Computed values

| crystal | case | method | remark | est. post-escape outward K.E. of Al (recoil energy 19.8 eV) [eV] |
|---|---|---|---|---|
| adsorbate-free α-Al₂O₃(1-102) | recoil ejection of Al from the surface, kick along the outward normal to the Al atom, which has 5 Al-O bonds to the surface and lies 0.41 Å below the highest atom, 1.22 nm² cell at 0 K | r2SCAN molecular dynamics | not checked against measurements; it probably comes clear as an ion, and the cost of making it neutral is counted | 0.34 |